Relaxed structures from a DFT study of interstitial H near the interface of orthorhombic Hf0.5Zr0.5O2(100) on amorphous Al2O3

They can include metastable forms and reference structures, such as a clean host or a free molecule. Learned potentials proposed many of the starting structures, and made any amorphous part.

A periodic cell (Al54HHf25O181Zr25, net moment 1 μB), relaxed in HSE06:
286
Lattice="11.3069 0 0 0.0483 11.343 0 0 0 24.4208" pbc="T T T"
O 7.057 3.905 0.024
O 6.187 1.565 0.111
O 8.563 6.061 0.144
O 3.438 8.207 0.101
O 4.409 10.784 0.11
O 1.367 3.425 0.19
O 4.66 4.497 0.205
O 5.837 7.191 0.204
H 7.2 9.258 0.23
O 8.898 2.145 0.444
O 10.093 10.135 0.361
O 11.056 6.479 0.496
O 1.782 10.996 0.522
Zr 4.11 6.43 1.041
Zr 8.807 4.226 1.147
Zr 6.215 11.164 1.143
Zr 1.87 1.67 1.162
Zr 11.065 8.328 1.24
Hf 1.027 5.09 1.42
Hf 5.519 3.038 1.489
Hf 7.493 7.167 1.499
Hf 3.191 9.734 1.475
Hf 9.827 0.625 1.566
O 3.751 1.825 1.81
O 8.131 10.972 1.979
O 10.595 4.052 2.071
O 1.492 8.619 2.089
O 5.917 5.996 2.182
O 9.396 7.945 2.397
O 0.374 1.155 2.51
O 2.755 5.659 2.523
O 7.285 3.392 2.568
O 4.953 10.256 2.566
O 3.837 7.989 2.718
O 5.989 1.248 2.826
O 1.583 3.418 2.791
O 8.325 5.679 2.787
O 10.517 10.291 2.869
O 0.334 6.437 3.082
O 7.025 8.542 3.052
O 2.576 10.979 3.135
O 9.363 1.792 3.218
O 4.837 3.912 3.243
Zr 8.738 9.661 3.673
Zr 4.268 0.646 3.811
Zr 11.111 2.902 3.79
Zr 2.081 7.433 3.79
Zr 6.547 5.111 3.88
Hf 7.54 1.835 4.12
Hf 3.034 4.104 4.122
Hf 9.841 6.377 4.078
Hf 5.281 8.66 4.114
Hf 0.755 10.908 4.121
O 3.133 2.053 4.659
O 9.979 4.35 4.669
O 5.414 6.618 4.674
O 0.931 8.868 4.661
O 7.695 11.11 4.651
O 0.119 1.301 5.146
O 2.385 5.842 5.128
O 9.184 8.111 5.075
O 6.915 3.527 5.201
O 4.654 10.398 5.168
O 5.782 1.29 5.438
O 1.282 3.566 5.42
O 8.072 5.832 5.381
O 3.535 8.13 5.381
O 10.362 10.377 5.46
O 8.827 2.034 5.847
O 4.331 4.313 5.846
O 11.101 6.58 5.805
O 6.6 8.855 5.792
O 2.075 11.111 5.843
Zr 1.918 1.805 6.433
Zr 8.726 4.09 6.427
Zr 4.208 6.368 6.415
Zr 10.985 8.635 6.408
Zr 6.488 10.896 6.424
Hf 9.96 0.616 6.747
Hf 0.934 5.157 6.735
Hf 7.747 7.425 6.716
Hf 5.466 2.881 6.773
Hf 3.229 9.706 6.763
O 3.752 1.737 7.326
O 10.556 3.998 7.316
O 6.059 6.268 7.251
O 1.51 8.598 7.308
O 8.293 10.836 7.334
O 2.713 5.676 7.707
O 0.435 1.116 7.751
O 7.244 3.418 7.774
O 9.507 7.956 7.761
O 5.031 10.207 7.818
O 8.43 5.681 7.991
O 3.88 7.961 8.007
O 6.116 1.161 8.076
O 1.586 3.401 8.069
O 10.624 10.206 8.05
O 7.155 8.529 8.444
O 9.391 1.778 8.498
O 4.887 3.998 8.503
O 0.369 6.306 8.455
O 2.675 10.818 8.509
Zr 6.619 5.159 9.025
Zr 2.115 7.383 9.018
Zr 4.375 0.578 9.075
Zr 11.091 2.864 9.069
Zr 8.831 9.709 9.1
Hf 0.809 10.813 9.314
Hf 7.597 1.848 9.445
Hf 3.087 4.001 9.382
Hf 9.875 6.387 9.362
Hf 5.379 8.58 9.417
O 5.378 6.539 9.831
O 0.943 8.81 9.933
O 3.196 1.973 9.957
O 10.062 4.367 10.002
O 7.719 11.173 9.995
O 2.451 5.734 10.245
O 0.196 1.194 10.315
O 7.013 3.591 10.365
O 9.304 8.112 10.419
O 8.064 5.883 10.55
O 4.746 10.333 10.52
O 10.313 10.426 10.64
O 1.305 3.481 10.734
O 3.532 8.061 10.67
O 5.737 1.338 10.752
O 6.79 8.897 11.001
O 8.89 2.024 11.175
O 4.361 4.237 11.243
O 11.125 6.606 11.183
O 2.118 10.93 11.201
Zr 1.874 1.557 11.545
Zr 4.108 6.28 11.643
Zr 8.62 4.161 11.67
Zr 11.066 8.748 11.66
Zr 6.517 10.857 11.733
Hf 0.805 5.055 11.91
Hf 7.879 7.417 11.97
Hf 3.396 9.541 12.126
Hf 10.003 0.604 12.184
Hf 5.334 2.74 12.241
O 5.909 6.836 12.342
O 10.451 4.114 12.659
O 2.367 5.937 12.733
O 8.451 10.666 12.708
O 3.423 1.97 12.768
O 1.513 8.533 12.794
O 0.385 1.626 12.938
O 7.104 3.389 12.983
O 8.317 5.706 13.101
O 9.687 8.072 13.13
O 11.126 10.347 13.11
O 6.156 0.924 13.248
O 5.204 9.815 13.18
O 3.832 7.711 13.443
O 7.39 8.268 13.82
O 9.421 1.955 13.909
Al 10.97 2.965 13.937
O 1.383 3.873 13.874
Al 5.644 7.768 13.91
O 2.881 10.432 13.912
Al 2.13 7.155 14.058
Al 8.687 9.501 14.086
Al 2.9 2.906 14.187
O 4.433 3.782 14.155
Al 1.21 9.905 14.195
Al 7.907 2.701 14.376
O 0.334 6.353 14.472
Al 10.201 7.346 14.744
Al 7.707 5.716 14.763
O 5.951 6.06 14.786
Al 6.419 0.34 14.885
Al 4.237 9.931 15.01
Al 4.511 5.147 15.234
O 1.597 8.413 15.291
O 7.806 10.559 15.266
O 8.137 4.114 15.415
Al 1 4.938 15.399
O 2.792 5.792 15.358
O 10.062 9.049 15.385
O 5.305 8.514 15.498
O 6.973 1.839 15.553
O 2.331 2.132 15.554
O 10.854 3.82 15.571
O 0.797 10.972 15.628
O 8.935 6.6 15.718
O 5.076 11.303 15.818
Al 1.659 0.912 16.497
O 3.272 9.901 16.533
Al 9.429 3.912 16.634
Al 11.04 9.954 16.575
Al 2.23 8.62 16.948
O 4.487 4.889 16.993
Al 6.163 8.132 17.006
Al 8.237 10.291 16.961
O 1.201 5.198 17.218
Al 7.32 2.002 17.255
O 9.082 2.284 17.298
O 7.887 8.617 17.327
O 6.689 6.435 17.394
O 9.84 10.884 17.425
Al 2.945 5.648 17.492
Al 4.353 10.97 17.504
O 7.305 0.276 17.747
O 0.474 1.399 17.736
Al 8.597 6.827 17.682
O 2.802 0.63 17.828
O 3.103 7.369 17.78
O 0.748 9.174 17.797
O 9.128 5.018 17.935
O 6.464 3.24 18.041
Al 5.958 4.909 18.015
O 5.378 9.388 17.956
Al 10.124 1.158 18.236
O 10.387 7.151 18.173
Al 0.218 5.83 18.564
O 5.069 0.281 19.005
Al 1.658 1.102 19.142
Al 0.045 8.317 19.25
O 3.134 5.346 19.311
Al 6.907 0.055 19.455
O 1.215 6.984 19.481
O 8.127 6.644 19.578
Al 5.025 9.166 19.64
O 1.697 2.848 19.75
O 10.236 2.086 19.786
O 10.889 4.731 19.788
O 5.969 5.007 19.787
Al 3.069 7.232 19.772
Al 9.07 5.06 19.911
O 4.997 7.439 19.914
O 3.242 9.197 19.86
O 0.558 11.185 19.908
O 8.831 0.141 19.959
O 9.808 8.888 20.057
O 6.84 1.568 20.331
O 4.466 2.849 20.291
O 8.169 3.624 20.291
Al 3.064 3.892 20.257
Al 4.436 1.095 20.419
Al 0.103 3.192 20.412
Al 6.33 3.332 20.374
O 6.407 10.019 20.412
O 2.762 0.556 20.482
Al 8.629 1.91 20.631
Al 6.378 6.544 20.576
Al 10.312 10.558 20.604
Al 2.05 10.255 20.704
O 0.783 8.973 20.922
Al 8.914 7.584 21.018
O 9.293 5.895 21.585
O 7.292 7.868 21.553
O 2.951 7.224 21.81
O 2.5 4.329 21.949
O 4.919 0.361 21.993
O 0.223 2.78 22.131
Al 6.167 10.39 22.115
O 6.27 3.264 22.233
O 5.905 6.037 22.319
Al 0.202 8.144 22.349
O 8.788 1.998 22.392
O 2.692 10.145 22.421
O 10.414 10.677 22.369
O 0.39 6.387 22.459
Al 2.072 5.944 22.65
O 9.735 8.171 22.611
O 5.229 8.945 22.582
Al 3.511 8.598 22.808
Al 1.777 3.024 22.941
Al 6.414 7.648 23.049
Al 3.563 0.168 23.134
O 7.565 10.735 23.072
Al 5.87 4.6 23.295
Al 10.011 5.902 23.277
Al 9.043 9.745 23.32
O 2.689 1.636 23.426
Al 7.372 2.368 23.448
Al 10.199 2.445 23.406
O 10.021 4.178 23.808
O 0.703 8.921 23.817
Al 0.302 10.719 23.826
O 7.814 8.557 24.231
O 11.144 1.133 24.277
O 2.377 5.841 24.378

A periodic cell (Al54HHf25O181Zr25, net moment 1 μB), relaxed in HSE06:
286
Lattice="11.3069 0 0 0.0483 11.343 0 0 0 24.4208" pbc="T T T"
O 6.152 1.654 0.042
O 7.117 3.978 0.029
O 7.758 8.536 0.017
O 3.603 8.177 0.122
O 4.421 10.801 0.121
O 1.38 3.396 0.175
O 4.703 4.517 0.21
O 8.651 6.072 0.188
H 7.116 9.252 0.416
O 10.083 10.07 0.367
O 8.975 2.175 0.496
O 11.143 6.47 0.507
O 1.777 10.986 0.536
Zr 6.29 11.206 1.044
Zr 1.897 1.637 1.144
Zr 4.139 6.398 1.054
Zr 8.868 4.205 1.15
Zr 11.088 8.321 1.229
Hf 1.071 5.069 1.419
Hf 9.844 0.601 1.549
Hf 5.525 3.062 1.453
Hf 7.555 7.111 1.547
Hf 3.228 9.736 1.478
O 3.767 1.836 1.802
O 8.146 10.966 1.987
O 10.643 4.069 2.089
O 1.524 8.604 2.077
O 5.912 6.112 2.225
O 9.439 7.898 2.429
O 0.389 1.149 2.494
O 2.791 5.652 2.517
O 5.004 10.257 2.546
O 7.289 3.406 2.555
O 3.853 7.997 2.733
O 6.016 1.255 2.773
O 1.615 3.406 2.793
O 8.343 5.648 2.816
O 10.54 10.274 2.869
O 0.376 6.411 3.105
O 7.067 8.531 3.058
O 2.606 10.976 3.124
O 9.386 1.787 3.212
O 4.858 3.944 3.227
Zr 8.758 9.656 3.676
Zr 4.313 0.643 3.772
Zr 11.136 2.894 3.782
Zr 2.101 7.432 3.788
Zr 6.553 5.106 3.891
Hf 7.556 1.835 4.088
Hf 3.057 4.093 4.12
Hf 9.879 6.369 4.085
Hf 5.308 8.667 4.096
Hf 0.778 10.903 4.108
O 7.717 11.111 4.644
O 3.168 2.044 4.655
O 10.008 4.341 4.677
O 5.445 6.625 4.696
O 0.949 8.866 4.657
O 0.144 1.293 5.136
O 2.412 5.835 5.128
O 9.207 8.106 5.086
O 6.937 3.523 5.191
O 4.676 10.399 5.156
O 5.803 1.292 5.41
O 1.306 3.558 5.42
O 8.09 5.826 5.389
O 3.556 8.131 5.383
O 10.38 10.376 5.454
O 8.844 2.032 5.836
O 4.362 4.315 5.838
O 11.125 6.581 5.812
O 6.625 8.863 5.79
O 2.088 11.103 5.838
Zr 1.939 1.794 6.418
Zr 8.746 4.084 6.42
Zr 4.224 6.372 6.41
Zr 11.001 8.638 6.404
Zr 6.505 10.899 6.407
Hf 9.974 0.617 6.735
Hf 0.956 5.151 6.731
Hf 7.763 7.425 6.71
Hf 5.486 2.876 6.759
Hf 3.249 9.705 6.752
O 3.771 1.733 7.32
O 10.574 4 7.318
O 6.073 6.275 7.257
O 1.525 8.599 7.307
O 8.309 10.837 7.329
O 0.449 1.118 7.744
O 2.729 5.674 7.708
O 7.256 3.419 7.764
O 9.521 7.958 7.763
O 5.045 10.208 7.813
O 8.444 5.679 7.992
O 3.892 7.963 8.007
O 10.638 10.207 8.046
O 6.134 1.159 8.058
O 1.603 3.398 8.064
O 7.168 8.529 8.448
O 9.404 1.783 8.49
O 4.9 3.994 8.495
O 0.382 6.304 8.455
O 2.688 10.821 8.505
Zr 6.627 5.164 9.015
Zr 2.122 7.387 9.011
Zr 4.386 0.584 9.059
Zr 11.106 2.868 9.059
Zr 8.842 9.713 9.088
Hf 0.823 10.817 9.306
Hf 7.607 1.854 9.427
Hf 3.1 4.006 9.373
Hf 9.884 6.394 9.355
Hf 5.387 8.58 9.408
O 5.383 6.542 9.832
O 0.947 8.815 9.931
O 3.205 1.974 9.956
O 10.079 4.374 10.005
O 7.727 11.178 9.989
O 2.457 5.737 10.242
O 0.201 1.196 10.31
O 7.032 3.596 10.348
O 9.308 8.119 10.419
O 8.071 5.89 10.547
O 4.75 10.336 10.52
O 10.316 10.434 10.64
O 5.745 1.35 10.727
O 1.312 3.483 10.728
O 3.534 8.065 10.668
O 6.794 8.904 11.003
O 8.897 2.03 11.17
O 4.367 4.242 11.233
O 11.129 6.619 11.18
O 2.118 10.93 11.2
Zr 1.875 1.561 11.537
Zr 4.105 6.282 11.639
Zr 8.626 4.164 11.656
Zr 11.066 8.758 11.654
Zr 6.521 10.864 11.706
Hf 0.8 5.06 11.893
Hf 7.879 7.421 11.963
Hf 3.395 9.543 12.12
Hf 10.01 0.616 12.18
Hf 5.324 2.736 12.229
O 5.906 6.851 12.339
O 10.452 4.131 12.659
O 2.355 5.936 12.731
O 8.443 10.686 12.717
O 3.413 1.981 12.769
O 1.509 8.543 12.793
O 0.386 1.646 12.935
O 7.098 3.385 12.965
O 8.316 5.712 13.097
O 9.682 8.089 13.131
O 11.121 10.358 13.117
O 6.108 0.912 13.218
O 5.21 9.792 13.19
O 3.819 7.71 13.436
O 7.395 8.258 13.832
O 9.428 1.979 13.907
Al 10.966 2.988 13.944
O 1.367 3.88 13.909
Al 5.633 7.808 13.89
O 2.877 10.442 13.907
Al 2.113 7.167 14.049
O 4.41 3.807 14.134
Al 8.681 9.509 14.083
Al 2.888 2.91 14.191
Al 1.206 9.916 14.196
Al 7.915 2.727 14.361
O 0.316 6.378 14.47
Al 7.684 5.747 14.744
Al 10.184 7.36 14.74
Al 6.408 0.323 14.844
O 5.932 6.085 14.789
Al 4.223 9.943 15.01
Al 4.475 5.181 15.196
O 1.589 8.428 15.291
O 7.789 10.547 15.273
O 8.091 4.143 15.411
Al 0.97 4.968 15.402
O 2.76 5.821 15.353
O 10.042 9.056 15.404
O 7.006 1.804 15.497
O 5.283 8.523 15.494
O 2.347 2.11 15.556
O 10.808 3.876 15.584
O 0.786 10.975 15.641
O 8.927 6.602 15.731
O 5.073 11.314 15.809
Al 1.671 0.902 16.506
O 3.254 9.922 16.532
Al 9.371 3.99 16.646
Al 11.029 9.961 16.589
O 4.449 4.892 16.947
Al 2.22 8.631 16.949
Al 6.134 8.146 16.997
Al 8.225 10.299 16.966
Al 7.337 1.98 17.191
O 1.175 5.223 17.223
O 9.087 2.327 17.261
O 7.87 8.624 17.334
O 6.657 6.457 17.423
O 9.83 10.904 17.446
Al 2.927 5.653 17.484
Al 4.351 10.992 17.494
O 0.486 1.391 17.747
Al 8.568 6.871 17.671
O 7.319 0.291 17.767
O 3.093 7.373 17.777
O 0.726 9.159 17.808
O 2.797 0.626 17.85
O 6.451 3.215 17.892
Al 5.948 4.852 17.892
O 5.363 9.414 17.933
O 8.991 5.069 17.981
Al 10.127 1.211 18.179
O 10.34 7.137 18.256
Al 0.22 5.838 18.596
O 5.063 0.292 19.002
Al 1.654 1.075 19.171
O 3.107 5.334 19.305
Al 0.056 8.326 19.3
Al 6.89 0.092 19.478
O 1.217 6.984 19.492
Al 4.999 9.215 19.616
O 5.86 4.936 19.653
O 7.997 6.783 19.711
O 10.176 2.077 19.764
O 1.666 2.827 19.753
O 10.847 4.707 19.764
Al 3.059 7.236 19.762
O 3.224 9.19 19.839
Al 9.04 5.114 19.949
O 4.997 7.476 19.87
O 0.538 11.176 19.969
O 8.739 0.145 20.065
O 9.844 8.897 20.116
Al 3.04 3.869 20.25
O 4.439 2.827 20.319
O 8.114 3.677 20.299
Al 6.315 6.45 20.319
Al 4.45 1.073 20.448
O 6.784 1.621 20.368
Al 0.066 3.171 20.404
Al 6.264 3.374 20.45
O 6.385 10.024 20.386
O 2.769 0.532 20.506
Al 8.579 1.949 20.64
Al 10.252 10.588 20.637
Al 2.061 10.231 20.744
O 0.835 8.93 20.967
Al 8.94 7.673 21.125
O 9.32 5.963 21.567
O 3.041 7.17 21.819
O 2.501 4.279 21.943
O 4.987 0.305 21.987
O 7.747 8.657 21.985
O 0.189 2.745 22.115
O 6.382 6.227 22.059
Al 6.302 10.313 22.14
O 6.21 3.542 22.259
O 8.709 2.065 22.409
O 0.479 6.333 22.446
Al 0.305 8.093 22.406
O 2.785 10.09 22.418
O 10.311 10.573 22.392
O 5.309 8.885 22.588
Al 2.14 5.889 22.653
O 9.894 7.985 22.84
Al 3.598 8.553 22.819
Al 1.757 2.974 22.922
Al 6.603 7.732 23.034
Al 3.617 0.147 23.113
Al 10.073 5.977 23.294
Al 8.92 9.608 23.31
O 2.689 1.592 23.394
Al 7.246 2.517 23.36
Al 10.164 2.453 23.421
Al 6.044 4.979 23.4
O 7.449 10.797 23.399
O 10.048 4.206 23.788
O 0.811 8.931 23.833
Al 0.255 10.677 23.831
O 11.123 1.089 24.228
O 5.965 6.723 24.348
O 2.43 5.826 24.38

A periodic cell (Al54HHf25O181Zr25, charge -1), relaxed in HSE06:
286
Lattice="11.3069 0 0 0.0483 11.343 0 0 0 24.4208" pbc="T T T"
O 7.043 4.014 0.025
O 2.393 5.822 0.024
O 6.2 1.61 0.096
O 3.603 8.181 0.105
O 7.593 8.662 0.102
O 4.484 10.783 0.091
O 1.364 3.378 0.181
O 8.669 6.114 0.179
O 4.647 4.448 0.444
O 10.085 10.067 0.393
O 8.987 2.193 0.514
O 11.143 6.457 0.528
O 1.804 10.989 0.529
Zr 6.415 11.122 0.934
Zr 4.15 6.361 1.036
Zr 1.916 1.636 1.139
Zr 8.841 4.255 1.11
Zr 11.104 8.305 1.214
Hf 1.078 5.06 1.438
Hf 5.558 3.031 1.501
Hf 7.548 7.193 1.491
Hf 3.244 9.724 1.453
Hf 9.87 0.617 1.552
O 3.777 1.793 1.841
O 8.157 10.955 1.961
O 10.62 4.058 2.087
O 1.53 8.604 2.078
O 5.917 6.197 2.271
O 9.466 7.926 2.434
O 0.416 1.148 2.492
O 5.082 10.218 2.459
O 7.323 3.416 2.578
O 2.805 5.648 2.562
O 6.068 1.205 2.729
O 3.85 8.013 2.739
O 1.623 3.404 2.799
O 8.36 5.676 2.799
O 10.551 10.304 2.882
O 0.387 6.403 3.116
O 7.102 8.552 3.096
O 2.645 10.936 3.129
O 9.399 1.762 3.228
O 4.903 3.923 3.285
Zr 4.34 0.635 3.719
Zr 8.791 9.654 3.694
Zr 11.134 2.9 3.769
Zr 2.117 7.427 3.784
Zr 6.59 5.135 3.865
Hf 7.563 1.848 4.087
Hf 3.077 4.093 4.122
Hf 9.88 6.373 4.066
Hf 5.329 8.648 4.077
Hf 0.802 10.898 4.103
O 3.187 2.022 4.645
O 7.742 11.119 4.644
O 10.013 4.343 4.681
O 5.458 6.623 4.729
O 0.957 8.864 4.661
O 0.159 1.29 5.131
O 2.419 5.836 5.147
O 9.223 8.108 5.092
O 4.702 10.389 5.118
O 6.949 3.541 5.205
O 5.817 1.3 5.39
O 1.32 3.556 5.419
O 8.103 5.838 5.388
O 3.563 8.128 5.389
O 10.394 10.374 5.458
O 8.855 2.038 5.84
O 11.13 6.579 5.819
O 6.637 8.866 5.802
O 2.101 11.098 5.841
O 4.343 4.306 5.871
Zr 1.956 1.793 6.402
Zr 8.752 4.092 6.414
Zr 4.231 6.37 6.414
Zr 11.015 8.631 6.401
Zr 6.517 10.9 6.386
Hf 9.988 0.62 6.727
Hf 0.969 5.152 6.727
Hf 7.769 7.428 6.712
Hf 3.265 9.701 6.74
Hf 5.5 2.879 6.751
O 3.784 1.729 7.318
O 10.584 4 7.32
O 6.084 6.276 7.272
O 1.538 8.6 7.312
O 8.318 10.839 7.327
O 0.461 1.121 7.74
O 2.734 5.676 7.725
O 7.268 3.421 7.774
O 9.527 7.963 7.768
O 5.053 10.214 7.798
O 8.454 5.681 7.996
O 3.902 7.964 8.011
O 10.649 10.21 8.047
O 6.145 1.162 8.052
O 1.615 3.399 8.065
O 9.414 1.78 8.495
O 4.912 3.991 8.505
O 0.388 6.309 8.46
O 7.176 8.532 8.457
O 2.698 10.819 8.506
Zr 4.392 0.588 9.048
Zr 6.633 5.166 9.017
Zr 2.128 7.391 9.012
Zr 11.114 2.872 9.052
Zr 8.852 9.721 9.082
Hf 0.833 10.823 9.301
Hf 7.614 1.859 9.423
Hf 3.106 4.014 9.369
Hf 9.89 6.399 9.355
Hf 5.394 8.584 9.406
O 5.388 6.545 9.84
O 0.951 8.82 9.934
O 3.213 1.978 9.956
O 10.086 4.377 10.01
O 7.73 11.181 9.989
O 2.461 5.741 10.249
O 0.21 1.2 10.308
O 7.038 3.598 10.355
O 9.31 8.125 10.421
O 4.756 10.34 10.514
O 8.076 5.894 10.552
O 10.319 10.442 10.64
O 5.75 1.355 10.729
O 1.319 3.489 10.728
O 3.537 8.07 10.67
O 6.793 8.908 11.012
O 8.903 2.036 11.173
O 4.372 4.248 11.242
O 11.13 6.625 11.184
O 2.126 10.937 11.201
Zr 1.882 1.569 11.535
Zr 4.107 6.288 11.643
Zr 8.63 4.169 11.659
Zr 11.067 8.765 11.653
Zr 6.523 10.869 11.706
Hf 0.802 5.065 11.893
Hf 7.881 7.427 11.966
Hf 3.396 9.548 12.119
Hf 10.016 0.623 12.177
Hf 5.33 2.739 12.228
O 5.907 6.854 12.345
O 10.454 4.139 12.665
O 2.352 5.945 12.731
O 8.447 10.696 12.717
O 3.415 1.994 12.773
O 1.509 8.549 12.795
O 0.389 1.658 12.932
O 7.102 3.388 12.971
O 8.312 5.717 13.102
O 9.679 8.097 13.131
O 11.126 10.365 13.113
O 6.106 0.918 13.221
O 5.206 9.802 13.185
O 3.819 7.717 13.435
O 7.391 8.271 13.831
O 9.432 1.985 13.914
O 1.366 3.891 13.915
Al 5.631 7.814 13.893
O 2.874 10.449 13.906
Al 10.969 2.996 13.952
Al 2.112 7.174 14.054
Al 8.675 9.52 14.085
Al 2.887 2.919 14.198
O 4.409 3.813 14.155
Al 1.204 9.922 14.199
Al 7.921 2.736 14.37
O 0.31 6.389 14.474
Al 10.177 7.371 14.746
Al 7.683 5.754 14.753
O 5.929 6.093 14.796
Al 6.398 0.34 14.851
Al 4.215 9.953 15.014
Al 4.468 5.193 15.213
O 2.755 5.835 15.347
O 1.586 8.437 15.294
O 7.778 10.562 15.27
O 8.099 4.152 15.416
Al 0.97 4.984 15.409
O 10.036 9.071 15.398
O 6.998 1.822 15.504
O 5.277 8.536 15.492
O 2.33 2.112 15.554
O 10.809 3.886 15.593
O 0.775 10.985 15.636
O 8.917 6.619 15.733
O 5.062 11.327 15.812
Al 1.65 0.91 16.513
O 3.241 9.935 16.53
Al 11.013 9.98 16.589
Al 9.371 4 16.662
O 4.438 4.918 16.967
Al 6.125 8.161 17
Al 2.206 8.647 16.96
Al 8.207 10.318 16.967
Al 7.324 2.007 17.202
O 1.171 5.247 17.226
O 9.076 2.338 17.277
O 7.857 8.643 17.33
O 6.647 6.478 17.428
O 9.809 10.915 17.442
Al 2.918 5.675 17.517
Al 4.334 11.001 17.501
Al 8.552 6.894 17.699
O 7.301 0.311 17.762
O 0.458 1.383 17.75
O 3.086 7.394 17.785
O 0.711 9.184 17.809
O 2.781 0.637 17.853
O 6.443 3.252 17.894
Al 5.935 4.888 17.924
O 5.347 9.423 17.93
O 8.981 5.089 17.986
Al 10.102 1.209 18.215
O 10.329 7.162 18.245
Al 0.21 5.865 18.597
O 5.054 0.298 19.004
Al 1.633 1.086 19.176
O 3.085 5.355 19.326
Al 11.335 8.355 19.305
Al 6.887 0.111 19.476
O 1.197 7.021 19.482
Al 4.99 9.229 19.616
O 1.648 2.835 19.729
O 10.848 4.718 19.746
O 5.856 4.976 19.684
O 8 6.818 19.713
O 10.16 2.116 19.772
Al 3.031 7.272 19.796
O 3.211 9.232 19.813
O 4.986 7.495 19.903
Al 9.043 5.143 19.959
O 0.515 11.203 19.985
O 8.746 0.174 20.051
O 9.816 8.918 20.118
O 6.785 1.65 20.343
O 4.426 2.839 20.288
O 8.102 3.715 20.324
Al 3.018 3.874 20.254
Al 4.436 1.087 20.442
Al 0.064 3.193 20.414
Al 6.325 6.488 20.373
O 6.402 10.024 20.363
O 2.755 0.553 20.509
Al 6.246 3.399 20.456
Al 8.569 1.984 20.651
Al 10.238 10.59 20.675
Al 2.05 10.248 20.751
O 0.797 8.968 20.972
Al 8.937 7.701 21.167
O 9.399 5.997 21.537
O 2.926 7.293 21.762
O 2.414 4.236 21.911
O 5.004 0.306 21.965
O 7.787 8.763 22.045
O 0.156 2.711 22.117
O 6.603 6.311 22.083
Al 6.333 10.291 22.12
O 6.146 3.53 22.258
O 8.668 2.083 22.424
Al 0.367 8.047 22.409
O 2.798 10.11 22.412
O 10.267 10.589 22.427
O 0.572 6.301 22.495
O 5.325 8.882 22.574
Al 2.306 5.87 22.678
H 4.306 5.582 22.774
Al 3.613 8.568 22.804
Al 1.721 2.956 22.924
O 9.927 7.97 22.866
Al 3.642 0.152 23.106
Al 6.647 7.779 23.129
Al 5.822 5.033 23.324
Al 10.12 5.989 23.28
O 2.705 1.597 23.398
Al 10.137 2.452 23.43
Al 7.203 2.569 23.364
Al 8.867 9.585 23.406
O 7.409 10.863 23.427
O 10.031 4.215 23.769
O 0.819 8.942 23.83
Al 0.235 10.67 23.822
O 11.12 1.084 24.237
O 5.952 6.709 24.375
